Simulation summary

As2 Cd1 La2 O2 Zn1 (P-4m2) by PBEsol -> volume per atom 19.2 Å³/atom